{"compound": "CaAu4Al8Si", "space_group": "P4mm, tetragonal", "method": "r2SCAN", "DOS within ~0.4 eV of EF [states/eV per atom]": 0.258}
{"compound": "MgPb2SSe2", "space_group": "Imm2", "method": "PBEsol", "cell volume per atom [Å3/atom]": 24.9}
{"compound": "LiCu2Si", "space_group": "Fm-3m", "system": "Fe substituting for Cu, 1 in 16", "method": "r2SCAN", "remark": "doubtful", "total magnetic moment per cell [μB]": 2.59}
{"compound": "Sc4BiAsSe2", "space_group": "P2/m, monoclinic", "system": "P_{Se} defect (site 2 of 2), 1-in-8 replacement", "method": "PBEsol", "DOS within ~0.4 eV of EF [states/eV per atom]": 0.416}
{"compound": "NiAlP", "system": "(110) film, thickness ≈ 12 Å, indices referred to the ordered cell, Ga substituted for the outermost Al", "method": "PBEsol", "electron work function [eV]": 4.65}
{"compound": "Zr2Mo3Ge4", "space_group": "P21/c", "method": "vdW-DF2", "DOS within ~0.4 eV of EF [states/eV per atom]": 0.678}
{"compound": "IrB2", "space_group": "Pmmn, orthorhombic", "method": "vdW-DF3-opt1", "DOS within ~0.4 eV of EF [states/eV per atom]": 0.281}
{"compound": "LuFe4Cu3O12", "space_group": "Im-3", "system": "Ni substituting for Cu, 1 in 6", "method": "r2SCAN", "remark": "doubtful", "DOS within ~0.4 eV of EF [states/eV per atom]": 0.256, "electron spin polarization in an energy window around EF [%]": 20.83, "total magnetic moment per cell [μB]": 28.87, "highest spin moment of any atom [μB]": 3.494}